Relaxed structures from a DFT study of F at the asymmetric 70° grain boundary (10 -6 -4 1)/(8 -6 -2 -9) in hcp Ru

They can include metastable forms and reference structures, such as a clean host or a free molecule. Learned potentials proposed many of the starting structures, and made any amorphous part.

The guest in the perfect crystal (FRu143), relaxed in r2SCAN:
144
Lattice="13.1043 0 0 -6.1207 12.337 0 0.8628 6.8929 12.0208" pbc="T T T"
Ru 0.662 2.256 0.087
Ru -2.433 8.404 0.11
Ru 0.496 6.012 0.222
Ru -2.552 12.177 0.212
Ru 4.814 4.309 0.441
Ru 1.749 10.472 0.44
Ru 7.74 1.921 0.555
Ru 4.683 8.074 0.553
Ru 9 6.386 0.776
Ru -1.177 3.984 0.881
Ru -4.25 10.17 0.89
Ru 3.144 2.291 1.109
Ru 0.082 8.456 1.113
Ru 3.007 6.074 1.219
Ru -0.06 12.238 1.226
Ru 7.319 4.372 1.446
Ru 4.243 10.495 1.446
F 5.695 12.949 1.364
Ru 10.198 2.013 1.529
Ru 7.192 8.135 1.553
Ru -1.592 6.444 1.777
Ru -4.608 12.607 1.782
Ru 1.335 4.056 1.895
Ru -1.724 10.22 1.886
Ru 5.653 2.351 2.112
Ru 2.606 8.536 2.111
Ru 5.515 6.125 2.226
Ru 2.464 12.292 2.213
Ru 9.832 4.424 2.444
Ru 6.792 10.555 2.464
Ru 12.82 2.075 2.575
Ru 9.707 8.203 2.553
Ru 0.915 6.505 2.782
Ru -2.167 12.681 2.78
Ru 3.847 4.117 2.894
Ru 0.78 10.285 2.895
Ru 8.163 2.416 3.11
Ru 5.103 8.576 3.114
Ru 8.03 6.191 3.226
Ru 4.952 12.307 3.27
Ru -3.811 10.653 3.45
Ru -0.753 4.487 3.45
Ru 2.17 2.1 3.56
Ru -0.891 8.264 3.557
Ru 3.425 6.563 3.787
Ru 0.369 12.732 3.782
Ru 6.356 4.172 3.894
Ru 3.292 10.344 3.9
Ru 10.679 2.467 4.109
Ru 7.605 8.654 4.104
Ru 10.539 6.25 4.223
Ru 7.479 12.416 4.217
Ru 1.759 4.551 4.454
Ru -1.303 10.717 4.45
Ru 1.618 8.323 4.561
Ru -1.435 14.492 4.56
Ru 5.937 6.621 4.788
Ru 2.881 12.789 4.787
Ru 8.866 4.234 4.895
Ru 5.804 10.403 4.901
Ru 10.123 8.698 5.118
Ru 7.069 14.872 5.113
Ru -0.053 6.31 5.23
Ru -3.113 12.478 5.23
Ru 4.268 4.609 5.448
Ru 1.201 10.777 5.45
Ru 4.128 8.381 5.568
Ru 1.072 14.553 5.56
Ru 8.45 6.682 5.788
Ru 5.386 12.851 5.787
Ru 11.379 4.294 5.897
Ru 8.314 10.466 5.899
Ru -0.471 8.763 6.119
Ru -3.532 14.936 6.132
Ru 2.452 6.377 6.244
Ru -0.605 12.542 6.231
Ru 6.776 4.673 6.455
Ru 3.715 10.837 6.459
Ru 6.643 8.442 6.563
Ru 3.582 14.614 6.564
Ru 10.957 6.747 6.788
Ru 7.904 12.912 6.785
Ru 0.783 4.352 6.899
Ru -2.276 10.525 6.9
Ru 2.036 8.822 7.125
Ru -1.017 14.989 7.121
Ru 4.967 6.431 7.233
Ru 1.908 12.598 7.233
Ru 9.289 4.726 7.453
Ru 6.229 10.898 7.459
Ru 9.149 8.51 7.56
Ru 6.091 14.683 7.573
Ru 0.365 6.803 7.797
Ru -2.692 12.977 7.785
Ru 0.234 10.583 7.897
Ru -2.828 16.754 7.9
Ru 4.552 8.881 8.124
Ru 1.491 15.049 8.128
Ru 7.479 6.49 8.239
Ru 4.42 12.661 8.234
Ru 8.735 10.961 8.456
Ru 5.68 17.136 8.463
Ru 11.657 8.567 8.556
Ru 8.602 14.738 8.568
Ru 2.877 6.866 8.796
Ru -0.186 13.039 8.786
Ru 2.744 10.642 8.899
Ru -0.315 16.811 8.902
Ru 7.061 8.943 9.121
Ru 3.999 15.114 9.128
Ru 9.987 6.553 9.224
Ru 6.929 12.722 9.234
Ru -1.853 11.006 9.473
Ru -4.924 17.199 9.474
Ru 1.064 8.626 9.58
Ru -1.998 14.805 9.58
Ru 5.388 6.925 9.792
Ru 2.331 13.097 9.793
Ru 5.251 10.703 9.904
Ru 2.196 16.87 9.9
Ru 9.571 9.003 10.12
Ru 6.516 15.175 10.13
Ru 9.442 12.784 10.234
Ru 12.515 6.605 10.256
Ru 0.656 11.085 10.457
Ru -2.409 17.254 10.462
Ru 3.593 8.688 10.566
Ru 0.52 14.856 10.573
Ru 7.922 6.987 10.798
Ru 4.842 13.156 10.791
Ru 7.762 10.768 10.901
Ru 4.712 16.941 10.911
Ru 12.074 9.087 11.09
Ru 9.019 15.237 11.129
Ru 1.885 6.666 11.24
Ru -1.155 12.846 11.24
Ru 3.153 11.125 11.47
Ru 0.103 17.309 11.461
Ru 6.094 8.749 11.572
Ru 3.034 14.914 11.571
Ru 10.374 7.04 11.767
Ru 7.349 13.217 11.796
Ru 10.272 10.827 11.908
Ru 7.22 17.015 11.898

The guest in the perfect crystal (FRu143), relaxed in r2SCAN:
144
Lattice="13.1043 0 0 -6.1207 12.337 0 0.8628 6.8929 12.0208" pbc="T T T"
Ru 0.68 2.255 0.125
Ru -2.431 8.404 0.113
Ru 0.495 6.012 0.227
Ru -2.557 12.179 0.216
F 12.263 0.599 0.254
Ru 4.812 4.311 0.448
Ru 1.749 10.473 0.448
Ru 7.734 1.927 0.56
Ru 4.684 8.085 0.557
Ru 9 6.388 0.78
Ru -1.18 3.975 0.896
Ru -4.25 10.167 0.898
Ru 3.14 2.299 1.115
Ru 0.082 8.46 1.116
Ru 3.002 6.074 1.222
Ru -0.056 12.242 1.23
Ru 7.322 4.372 1.447
Ru 4.269 10.541 1.449
Ru 10.235 1.983 1.595
Ru 7.191 8.145 1.557
Ru -1.592 6.444 1.782
Ru -4.615 12.608 1.81
Ru 1.336 4.066 1.902
Ru -1.725 10.222 1.89
Ru 5.653 2.354 2.117
Ru 2.608 8.545 2.11
Ru 5.516 6.13 2.226
Ru 2.47 12.296 2.22
Ru 6.772 10.6 2.447
Ru 9.835 4.431 2.452
Ru 12.752 2.044 2.596
Ru 9.705 8.206 2.559
Ru 0.915 6.511 2.786
Ru -2.164 12.681 2.78
Ru 3.847 4.121 2.898
Ru 0.78 10.288 2.896
Ru 8.165 2.416 3.116
Ru 5.101 8.583 3.119
Ru 8.026 6.198 3.229
Ru 4.972 12.39 3.218
Ru -0.756 4.493 3.454
Ru -3.813 10.654 3.456
Ru 2.173 2.106 3.565
Ru -0.891 8.27 3.56
Ru 3.428 6.568 3.788
Ru 0.372 12.734 3.786
Ru 6.354 4.177 3.898
Ru 3.295 10.347 3.901
Ru 10.677 2.471 4.115
Ru 7.606 8.664 4.103
Ru 10.541 6.249 4.221
Ru 7.473 12.419 4.219
Ru 1.758 4.552 4.451
Ru -1.305 10.722 4.453
Ru 1.623 8.335 4.562
Ru -1.437 14.495 4.562
Ru 5.935 6.629 4.789
Ru 2.884 12.796 4.787
Ru 8.863 4.24 4.901
Ru 5.802 10.405 4.9
Ru 10.124 8.7 5.122
Ru 7.064 14.872 5.115
Ru -0.052 6.316 5.234
Ru -3.116 12.484 5.234
Ru 4.267 4.612 5.452
Ru 1.203 10.783 5.451
Ru 4.128 8.387 5.567
Ru 1.076 14.552 5.557
Ru 8.449 6.689 5.791
Ru 5.386 12.856 5.784
Ru 11.377 4.299 5.905
Ru 8.315 10.468 5.901
Ru -0.47 8.765 6.12
Ru -3.531 14.935 6.131
Ru 2.452 6.38 6.243
Ru -0.604 12.545 6.234
Ru 6.774 4.675 6.459
Ru 3.719 10.84 6.455
Ru 6.644 8.453 6.561
Ru 3.582 14.619 6.568
Ru 10.954 6.754 6.791
Ru 7.903 12.912 6.785
Ru 0.783 4.356 6.9
Ru -2.274 10.526 6.905
Ru 2.039 8.825 7.126
Ru -1.015 14.992 7.123
Ru 4.967 6.434 7.236
Ru 1.908 12.6 7.237
Ru 9.29 4.727 7.45
Ru 6.228 10.902 7.46
Ru 9.147 8.511 7.563
Ru 6.092 14.676 7.563
Ru 0.364 6.806 7.794
Ru -2.694 12.981 7.784
Ru 0.235 10.584 7.902
Ru -2.825 16.756 7.902
Ru 4.552 8.886 8.124
Ru 1.488 15.054 8.132
Ru 7.477 6.496 8.24
Ru 4.419 12.665 8.238
Ru 8.736 10.962 8.462
Ru 5.675 17.142 8.473
Ru 11.659 8.571 8.555
Ru 8.601 14.737 8.57
Ru 2.881 6.869 8.794
Ru -0.185 13.036 8.793
Ru 2.743 10.643 8.903
Ru -0.315 16.813 8.905
Ru 7.059 8.946 9.126
Ru 3.998 15.116 9.132
Ru 9.99 6.557 9.234
Ru 6.931 12.722 9.236
Ru -1.849 11 9.482
Ru -4.917 17.184 9.462
Ru 1.065 8.633 9.581
Ru -1.993 14.803 9.577
Ru 5.39 6.93 9.795
Ru 2.33 13.094 9.799
Ru 5.247 10.705 9.909
Ru 2.196 16.874 9.905
Ru 9.572 9.01 10.129
Ru 6.512 15.167 10.127
Ru 12.496 6.578 10.231
Ru 9.446 12.779 10.241
Ru 0.656 11.094 10.461
Ru -2.408 17.26 10.472
Ru 3.596 8.691 10.567
Ru 0.521 14.858 10.576
Ru 7.924 6.988 10.796
Ru 4.846 13.163 10.792
Ru 7.761 10.769 10.905
Ru 4.709 16.937 10.918
Ru 12.039 9.086 11.107
Ru 9.027 15.23 11.13
Ru 1.924 6.639 11.234
Ru -1.154 12.845 11.246
Ru 3.146 11.118 11.475
Ru 0.104 17.313 11.464
Ru 6.098 8.75 11.579
Ru 3.034 14.916 11.574
Ru 10.362 7.042 11.794
Ru 7.351 13.219 11.799
Ru 10.268 10.835 11.914
Ru 7.229 16.975 11.882
